First-principles data

- S3 Sn2 Te1 in P3m1, no. 156: r2SCAN+rVV10 (remark: without LO-TO splitting) highest phonon wavenumber at q = 0 (without LO–TO splitting) 332 cm^-1